Calculated properties

DFT (LDA) run on polar orthorhombic (Pca21) HfO2, (101) film at +2% biaxial strain, uniform polarization reversal with oxygen crossing the cation planes, through Pbcm (remark: not checked against measurements) finished: ferroelectric switching barrier = 198.3 meV per formula unit, Psp (half the switching charge along c) = 69.8 μC/cm²
DFT (LDA) run on wurtzite GaN with 8.33% Sc on the cation sublattice, (0001) film at -3% biaxial strain, one quasi-random Ga44Sc4N48 cell, lowest unconstrained path found for polarization reversal in 48 formula units (remark: not checked against measurements) finished: ferroelectric switching barrier = 123.9 meV per formula unit
r²SCAN+rVV10 run on Pca2₁ ZrO2 with 3.12% Ca on cation sites, compensated by vacancies on 1.56% of O sites, (111) film at 0% biaxial strain, one quasi-random Zr31CaO63 cell, uniform polarization reversal with the polar and spacer layers swapping roles (remark: not checked against measurements) finished: ferroelectric switching barrier = 41.8 meV per formula unit, energy of the polarization-reversed state with respect to the starting state, for a fixed dopant arrangement = 18.6 meV per formula unit, Psp (half the switching charge along c) = 49.2 μC/cm², out-of-plane spontaneous polarization = 28.7 μC/cm²
r²SCAN+rVV10 run on Pca2₁ HfO2 with 3.12% Ca on cation sites, compensated by vacancies on 1.56% of O sites, (111) film at -2% biaxial strain, one quasi-random Hf31CaO63 cell, uniform polarization reversal with oxygen crossing the cation planes, through Pbcm (remark: not checked against measurements) finished: ferroelectric switching barrier = 149.6 meV per formula unit, energy of the polarization-reversed state with respect to the starting state, for a fixed dopant arrangement = 0.4 meV per formula unit, Psp (half the switching charge along c) = 64.8 μC/cm², out-of-plane spontaneous polarization = 38.7 μC/cm²
r²SCAN+rVV10 run on germanium-doped ZrO2 in the polar Pca2_1 phase, Ge on 6.25% of cation sites, (001) film at -1% biaxial strain, one quasi-random Zr30Ge2O64 cell, lowest unconstrained path found for polarization reversal in 32 formula units (remark: not checked against measurements; the path passes a structure below both polar states) finished: ferroelectric switching barrier = 6.9 meV per formula unit
DFT-r2SCAN run on wurtzite GaN with 8.33% Lu on the cation sublattice, (0001) film at 0% biaxial strain, one quasi-random Ga44Lu4N48 cell, lowest unconstrained path found for polarization reversal in 48 formula units (remark: not checked against measurements) finished: ferroelectric switching barrier = 101.4 meV per formula unit
DFT-PBEsol run on polar o-HfO2 co-doped on the cation sublattice with Lu (12.5%) and Nb (12.5%), stress-free, one quasi-random Hf24Lu4Nb4O64 cell, uniform polarization reversal with oxygen crossing the cation planes, through Pbcm (remark: not checked against measurements) finished: ferroelectric switching barrier = 150.3 meV per formula unit, energy of the polarization-reversed state with respect to the starting state, for a fixed dopant arrangement = 0.4 meV per formula unit, Psp (half the switching charge along c) = 67.0 μC/cm²
HSE06 on r²SCAN+rVV10 geometries run on silicon-doped HfO2 in the polar Pca2_1 phase, Si on 6.25% of cation sites, (111) film at -1% biaxial strain, one quasi-random Hf30Si2O64 cell, uniform polarization reversal with the polar and spacer layers swapping roles (remark: not checked against measurements; may be too low, as this method's own top may lie elsewhere; another path to the same state is lower) finished: ferroelectric switching barrier = 13.3 meV per formula unit